Calculated properties

| Crystal | Symmetry | System | Functional | Remark | Result | measured |
|---|---|---|---|---|---|---|
| bixbyite In<sub>2</sub>O<sub>3</sub> | Ia-3, No. 206 | N<sub>i</sub> center, overall spin moment 1 μB when the defect charge is +2, 2 μB when it is +1 | r2SCAN | one vibration describes it poorly; the carrier changes its orbital on the way; from an extrapolated curve; such barriers missed their lab check, and real ones can be far lower | non-radiative electron-capture barrier by Marcus theory, starting from charge state +2 0.46 eV | - |
| Te_S + V_S (same atomic plane) in a free-standing 2H-WS<sub>2</sub> ML | - | - | r²SCAN+rVV10 | not checked against measurements | E<sub>form</sub> of the neutral defect relative to elemental solid Te and α-S 4.41 eV | - |
| Si3N4 on the polar faces of Al0.25Ga0.75N | - | Al atom (bonded to 3 N at 1.89 to 1.95 Å; 1.8 Å from the defect's centre; 5.8 Å into the Al0.25Ga0.75N from the interface at the metal face (0001) of Al0.25Ga0.75N) at an N vacancy (charge 0; spin moment 1 μB; 5.8 Å into the Al0.25Ga0.75N from the interface at the N face (000-1) of Al0.25Ga0.75N) in a stack | HSE06 ΔSCF | atoms' shifts narrowly missed their lab check; one small model of the interface; the mean of any spin-split line; the frozen core made Al's shifts 12% off in test molecules | E<sub>B</sub>(Al 2p) − ⟨E<sub>B</sub>⟩(Al 2p inside defect-free Al<sub>0.25</sub>Ga<sub>0.75</sub>N) -0.04 eV | - |
| InGaZnO<sub>4</sub> | P2/m, No. 10 | W<sub>In</sub>-Zn<sub>Ga</sub> pair, Ga and Zn ordered in rows, charge +1, spin 1/2, on the In site with 6 O at a mean 2.19 Å, about C1 symmetry, nucleus: O with 1 W at 2.03 Å, 1 Zn at 2.04 Å and 2 In at 2.21 to 2.24 Å, 2.03 Å from the atom with the most spin | HSE06 | - | isotropic ¹⁷O hyperfine constant A<sub>iso</sub> -2.47 MHz; ¹⁷O dipolar hyperfine coupling T (A∥ = a<sub>iso</sub> + 2T) -4.97 MHz; ¹⁷O quadrupole coupling constant -1.10 MHz; asymmetry parameter η 0.52; Voronoi spin population of the atom 0.042 electrons; l = 1 component of the spin population in the atom's PAW sphere 0.011 electrons | - |
| Ni<sub>2</sub>Al<sub>3</sub> | P-3m1, No. 164 | Cd diffusing by the vacancy mechanism, from substitutional Cd on the Ni sublattice plus an Ni vacancy, the most stable pair having Cd on an Al site | PBEsol on r²SCAN geometries | not checked against measurements; an upper bound; activation energies built on it missed their lab check | activation energy for migration within the (001) plane 2.48 eV; upper bound on the 3D migration barrier 2.75 eV; highest saddle-point energy for solute jumps, relative to the most stable solute–vacancy pair 2.05 eV | - |
| otherwise clean GaAs(110) surface | - | reaction Ga(C2H5)2* → GaC2H5* + H* + C2H4(g) (β-hydride elimination; the group's β H atom goes to a surface Ga atom that is three or more bonds from its site) at two bonded surface atoms (Ga-H and As-Ga(C2H5)2), 1.35 nm² supercell | transition-state theory on ωB97M-V//r²SCAN+rVV10 | not checked against measurements | log10 of the rate coefficient for crossing the barrier, in s⁻¹, at 400 °C 1.7; log10 of the rate coefficient for crossing the barrier, in s⁻¹, at 550 °C 3.7; log10 of the rate coefficient for crossing the barrier, in s⁻¹, at 700 °C 5.1 | - |
| α-cristobalite SiO2(101) with 4.9 single silanols per nm² | - | F atom (in F4W; bonded to W; one of 2 alike) of the adsorbed product of the step O-H* + O-WF5* → (O)2WF4* + HF (earlier: WF6 binds at O-H and loses F as HF), coverage 0.61 per nm² | r²SCAN ΔSCF on r²SCAN+rVV10 geometries | not checked against measurements; the product may have lower forms; less sure, as electrons probably drifted into a level that the hole pulls down | chemical shift ΔE<sub>b</sub> of the fluorine 1s binding energy relative to fluorine bonded to tungsten in WF<sub>6</sub> vapour -1.96 eV; core-hole screening part of the F 1s CLS relative to F bonded to W in an isolated WF<sub>6</sub> molecule -0.96 eV | - |
| monoclinic P21/c HfO<sub>2</sub> with 6.25% cation-site Lu doping and 1.56% of O sites vacant for charge compensation | - | in-plane cell vectors of the polar phase's (111) plane scaled by 0% biaxial strain, own orientation of lowest energy, one special quasi-random Hf<sub>30</sub>Lu<sub>2</sub>O<sub>63</sub> cell | PBEsol | not checked against measurements; the monoclinic phase is strongly distorted | smallest of the three pseudocubic lattice parameters 5.065 Å; pseudocubic lattice parameter b<sub>pc</sub>, with a<sub>pc</sub> ≤ b<sub>pc</sub> ≤ c<sub>pc</sub> 5.168 Å; longest edge of the pseudocubic cell 5.384 Å | - |
| HfO2 | Pca21 | F on O's site next to Ti on Hf's site, charge 0, spin 1/2, on the O site with 3 Hf at a mean 2.10 Å, about C1 symmetry, nucleus: Ti with 6 O at 2.04 to 2.39 Å and 1 F at 2.15 Å, part of the defect and with the most spin | HSE06 | not checked against measurements; the electron may be partly the host's own | ⁴⁷Ti quadrupolar coupling constant 52.1 MHz; asymmetry parameter η 0.35 | - |
| Si<sub>2</sub>N<sub>2</sub>O | Cmc2<sub>1</sub>, No. 36 | F<sub>O</sub>-F<sub>O</sub> pair, charge -1, spin 1/2, about Cs symmetry, nucleus: O with 2 Si at 1.63 to 1.64 Å, 3.86 Å from the atom with the most spin, mean of 2 alike | DD-PBE0 on HSE06 geometries | this charge is never the stable one | isotropic ¹⁷O hyperfine constant A<sub>iso</sub> -4.27 MHz; ¹⁷O dipolar hyperfine coupling T (A∥ = a<sub>iso</sub> + 2T) -0.26 MHz; ¹⁷O quadrupole coupling constant -5.63 MHz; Voronoi spin population of the atom 0.002 electrons | - |
| amorphous indium gallium zinc oxide with an atomic ratio of In:Ga:Zn = 2:3:1 | - | nearest metal to an H on metal at an O vacancy holding one H (charge -1; with two electrons trapped on metals) | HSE06 ΔSCF on r²SCAN geometries | not checked against measurements; a learned potential made the glass; without the cell's charged background, about 0.2 eV higher per unit of positive charge; some sites may ionize in a larger cell; some sites include a lasting rearrangement of the glass; most sites are probably less stable than at charge +1 | site-averaged Zn 2p CLS (4 Zn sites, site BE minus mean Zn BE in the defect-free film) -0.07 eV; lowest Zn 2p chemical shift from the mean zinc binding energy in the defect-free film (4 sites where the atom is zinc) -0.53 eV; maximum ΔE<sub>B</sub>(Zn 2p) over 4 Zn-occupied sites, referenced to the mean for Zn in the defect-free film 0.27 eV | - |
| aqueous cleavage of the Si-Ge bond of SiH-Ge at a corner of a ten-atom cage cut from silicon and capped with H, as on a (111) face, with Si elsewhere (a cluster model of SiGe) by HF2⁻ | - | 3 additional explicit H₂O, etchant at 1 mol L⁻¹, associative reaction path | PBE0-D3(BJ)/SMD//B3LYP-D4 | this method missed its lab check; the change with temperature is unreliable; rough, as its top isn't a saddle; ωB97M-V's barriers for Ge and SiGe are far above those from measured etch rates | common logarithm of the transition-state theory (TST) rate per bond per second in 1 molar etchant at 80 °C -3.4 | - |
| clean Ir(111) | - | ordered monolayer of the carboxylic acid C13H10O2 (R-COOH → RCOO* + ½ H2, R = biphenyl-4-yl), grafting density 3.93 molecules/nm², 2 per simulation cell | r²SCAN+rVV10 on rev-vdW-DF2 geometries | not checked against measurements | bare-substrate work function 5.65 eV | - |
| otherwise H-covered Ge(001)-2×1 | - | reaction PH2C(CH3)3(g) → PH2* + C(CH3)3* (dissociative adsorption) at the two atoms of one dimer (bare Ge and bare Ge), 2.56 nm² cell | r²SCAN+rVV10 | - | P-Ge bond length of the newly formed bond in the product 2.34 Å; C-Ge bond length of the newly formed bond in the product 2.01 Å | - |
| unsupported (112) nanosheet comprising 8 cationic layers of t-Hf<sub>0.5</sub>Zr<sub>0.5</sub>O<sub>2</sub> (P42/nmc) | - | indexed using lattice parameters 3.6, 3.6 and 5.2 Å, alternating planes of hafnium and zirconium, uptake of 1 NH<sub>3</sub> per 37 Å² cell on each face | LDA on r²SCAN+rVV10 geometries | not checked against measurements; it may have no barrier to the lower form; sensitive to the arrangement of H; only metastable | vacuum-level difference ΔE<sub>vac</sub> between the two sides (absolute value) 0.16 eV | - |
| In-site-doped InGaZnO<sub>4</sub> (R3m, Zr/(Zr + In) = 4 at.%, N_Zr = 4.9×10²⁰ cm⁻³) | - | crystal with separate Ga and Zn layers, neutral dopants in a periodic supercell, undoped r2SCAN lattice parameters, without SOC | TASK on r²SCAN geometries | not checked against measurements | band velocity at the Fermi surface normalized to the undoped band's (corrected for the dopant array's band folding) 1; unfolded spectral weight at the Fermi level 99 %; site-projected band weight on Zr (Fermi surface) 0.2 %; replaced-atom character of the undoped band at the Fermi surface 1.1 % | - |
| gas-phase dissociation MnEt(CO)4 → MnEt(CO)3 + CO | - | - | B2GP-PLYP-D3(BJ)//ωB97X-D3(BJ) | not checked against measurements | bond dissociation energy at 0 K 1.79 eV | - |
| SiH<sub>3</sub>SiH<sub>2</sub> on Si-terminated Mo<sub>3</sub>Si(110) with 3.7 preadsorbed PF<sub>3</sub> per nm² | - | supercell area of 1.35 nm² | RPBE//rev-vdW-DF2 | the same calculation in rev-vdW-DF2 missed its lab check on clean surfaces; the layer rearranges into a higher form than its reference, and a lower one may exist | ΔE<sub>form</sub> (ref. SiH<sub>4</sub>(g) and H<sub>2</sub>(g)) 0.15 eV | - |
| amorphous Ga-Zn-O with Ga:Zn = 1:5 | - | Zn atom (bonded to 4 O; 3.44 Å from the defect) at an O vacancy (charge +2; the missing O was bonded to 1 Ga and 3 Zn; nearest metals Zn at 2.3 Å, Zn at 2.4 Å, Zn at 2.5 Å, Ga at 3.1 Å and Zn at 3.4 Å) | LAK on r²SCAN geometries | such values missed their lab check; a learned potential made the glass; includes a lasting rearrangement of the glass | ⁶⁷Zn quadrupole coupling constant (C_Q) -22.3 MHz | - |
| amorphous In-Ga-O with In:Ga = 3:1 | - | O atom (of a hydroxyl; neighbours Ga at 2.04 Å (which has 5 O), In at 2.17 Å (5 O), In at 2.49 Å (5 O); H at 1.002 Å; 1.0 Å from the defect) at an O vacancy holding two H (charge +2; as one H on metal and a hydroxyl; the missing O was bonded to 3 In and 1 Ga; nearest metals Ga at 2.0 Å, In at 2.1 Å, In at 2.2 Å, In at 2.4 Å and In at 3.6 Å) | HSE06 on r²SCAN geometries | such values missed their lab check; a learned potential made the glass | oxygen-17 quadrupolar coupling C_Q -4.40 MHz; electric field gradient asymmetry parameter 0.79 | - |
| bixbyite Y<sub>2</sub>O<sub>3</sub> | - | substitutional vanadium on the Y site, yttrium site having 6 oxygen neighbours, mean distance 2.28 Å, excess of spin-up over spin-down worth 1 μB at charge +3 and 0 μB at charge +2 | HSE06 | - | configuration-coordinate difference ΔQ between the q = +3 and q = +2 equilibrium geometries 3.06 amu^½ Å; ΔR<sub>max</sub> between charge states +3 and +2 0.24 Å | - |
| Ni | Fm-3m, No. 225 | (401) facet, non-reconstructed, misoriented from the (100) plane | LDA on rescaled PBEsol geometries | not checked against measurements | γ<sub>surf</sub> 3.05 J/m2 | Ni (Fm-3m): mean surface energy = 1.94 J/m² (at melting point, in vacuum, zero creep) |
| 4H-SiC | P6<sub>3</sub>mc, No. 186 | Ge<sub>Si</sub>-Si<sub>C</sub> pair, at the h site of Si and the k site of C, spin moment 1 μB in charge state +1 and 0 μB in charge state 0 | r²SCAN + one-dimensional multiphonon theory with HSE06 coupling | the same atoms are lower as another defect; near or past the s-wave limit, so it only shows fast capture; such values missed their lab check badly, and real capture can be far faster | direct NMP hole capture cross section, 300 K, charge state 0 1.6e-14 cm² | - |
| Au | Fm-3m | C trapped at a vacancy, C next to 5 Au, including the vacancy's formation, C taken from CH4 with release of H2 | PBEsol on rescaled r²SCAN geometries | not checked against measurements | solution energy E<sub>sol</sub> excluding zero-point energy 5.82 eV; heat of solution with the ZPE correction calculated in r2SCAN 5.25 eV | - |
| Ni2Si | Pnma | Cd on Ni's site, the lowest of the inequivalent sites | PBEsol on r²SCAN geometries | not checked against measurements | dissolution energy of Cd with elemental bulk Cd and Ni as reference states 2.67 eV | - |
| a-HfO<sub>2</sub>-coated a-InGaZnO<sub>4</sub> | - | Hf atom (bonded to 6 O at 2.03 to 2.22 Å; bonded to the added O; 0.6 Å into the amorphous HfO2 from the interface) at interstitial O (charge -2; 1.1 Å into the amorphous InGaZnO4 from the interface) in a stack | PBEsol ΔSCF on HSE06 geometries | atoms' shifts narrowly missed their lab check; one small model of the interface; includes a wider rearrangement of the stack; atoms move off their sites; the frozen core made Hf's shifts 21% too large in test molecules | Hf 4f chemical shift relative to the same atom in the absence of the defect -0.92 eV; contribution of initial-state effects to the hafnium 4f XPS shift compared with the same atom without the defect -0.94 eV; final-state relaxation contribution to the Hf 4f BE shift vs. the same atom with no defect 0.02 eV | - |
| reaction Si2H6* → 2 SiH3* on Ni/Si-terminated NiSi(111) precovered with 1.9 Me-amd per nm² | - | 1.54 nm² cell, Me-amd: N,N'-dimethylacetamidinate | harmonic transition-state theory on r²SCAN+rVV10//rev-vdW-DF2 | the same calculation in rev-vdW-DF2 missed its lab check on clean surfaces' barriers; the search may have missed a lower arrangement of the layer; the barrier may be far too high, as the top wasn't joined to the reactant; getting through the layer probably has a higher barrier; no saddle, as the path falls straight to the products | log10 of the reactive sticking probability at 300 °C, assuming no blocking by the layer -3.0 | - |
| wurtzite-structure GaN containing 12.5 at.% zinc and 12.5 at.% germanium relative to total cations | - | zero pressure, single Ga<sub>36</sub>Zn<sub>6</sub>Ge<sub>6</sub>N<sub>48</sub> SQS realization, lowest switching path found with all atoms free to move independently, 48 f.u. | HSE06 on r²SCAN+rVV10 geometries | not checked against measurements | transition-state energy for polarization switching, relative to the initial polar state 100.5 meV per formula unit | - |
| WC | P-6m2, No. 187 | random substitution of tungsten by molybdenum, defect-to-lattice-site ratio 2.9:100, corresponding to 6% of the tungsten positions | r²SCAN on PBEsol geometries | - | approximate relative contribution of tungsten to the PDOS at E<sub>F</sub> 82 %; approximate relative contribution of carbon to the PDOS at E<sub>F</sub> 13 %; approximate relative contribution of molybdenum to the PDOS at E<sub>F</sub> 6 % | - |
| association complex formed by BBr<sub>3</sub> and Al(C<sub>2</sub>H<sub>5</sub>)<sub>3</sub> in the gas phase before they exchange ligands to yield BBr<sub>2</sub>CH<sub>2</sub>CH<sub>3</sub> and Al(C<sub>2</sub>H<sub>5</sub>)<sub>2</sub>Br | - | total electron spin 0 | ωB97X-D3(BJ) | - | S − S(separated reactants) at 298 K and 1 bar -185.2 J/(mol K); Hirshfeld fragment charge (first reactant) -0.51 e | - |
| amorphous In-Ga-Zn oxide (In:Ga:Zn = 4:1:1) | - | O atom (of a hydroxyl; neighbours Zn at 1.98 Å (which has 4 O), In at 2.17 Å (6 O); H at 0.968 Å; 0.97 Å from the defect) at interstitial H (charge -1; as a hydroxyl; nearest metals Zn at 2.4 Å, In at 2.7 Å, In at 3.1 Å, Ga at 3.1 Å and Ga at 3.2 Å) | HSE06 ΔSCF on r²SCAN geometries | a learned potential made the glass; it may ionize in a larger cell; metals trap two of the electrons, and in HSE06 such forms are almost never as stable as charge +1; includes a lasting rearrangement of the glass; without the cell's charged background, about 0.2 eV higher per unit of positive charge | O 1s core-level binding energy shift relative to the O average in the defect-free film 0.91 eV | - |
| Si(100)-(2×1), with one H on each dimer atom | - | etch step (*Si)2(*SiH)Si• + SF4(g) → (*Si)2(*SiH)SiF + SF3(g) (the dangling bond taking F from SF4), 1.18 nm² cell | HSE06-D3(BJ)//r²SCAN+rVV10 | its k-points omit Γ, so the gap may be too wide | calculated gap between the highest occupied and lowest unoccupied levels of the thin slab before reaction, including surface states 1.47 eV; highest occupied level of the slab relative to the vacuum level before reaction -5.29 eV; vacuum-referenced lowest unoccupied eigenvalue of the slab prior to the step -3.82 eV; calculated thin-slab band gap including surface states at the transition state 1.28 eV | - |